DFT results

gold [Fm-3m, #225], neutral native gold interstitial, vs. pure elements, 27 atoms/cell by EAM (force field) => defect formation enthalpy ΔHf 4.07 eV
gallium telluride, neutral missing gallium atom in a sheet, Te-rich case, periodic cell with 36 atoms by MACE-MPA-0 (machine-learned potential) (remark: doubtful) => defect formation enthalpy ΔHf 0.86 eV
NiTiSi2 [P4/mmm, #123], neutral silicon on the titanium site, vs. pure elements, 32 atoms/cell by DFT (LDA) => defect formation enthalpy ΔHf 3.46 eV
AlGa5As6 [P3m1, #156], neutral aluminum on the arsenic site (site 2 of 6), vs. pure elements, 36 atoms/cell by DFT (LDA) (remark: doubtful: it includes the strain energy of another functional's geometry) => defect formation enthalpy ΔHf 2.27 eV
ordered Mo0.25W0.75S2 [Imm2, #44], neutral missing sulfur atom (site 3 of 4), vs. pure elements, 24 atoms/cell by PET-OMat-S+D3(BJ) (machine-learned potential) => defect formation enthalpy ΔHf 3.47 eV
CuIr [R-3m, #166], neutral missing iridium atom, Cu-rich case, periodic cell with 32 atoms by PET-OMat-S (machine-learned potential) => defect formation enthalpy ΔHf 1.88 eV
Hf2ZrTiO8 [I-42m], neutral Hf vacancy, 24-atom cell, from the pure elements by DFT-r2SCAN => defect formation enthalpy ΔHf 16.61 eV
lithium nitrate [R-3c, #167], neutral missing nitrogen atom, vs. pure elements, 40 atoms/cell by DFT-r2SCAN (remark: doubtful: it includes the strain energy of another functional's geometry) => defect formation enthalpy ΔHf 2.81 eV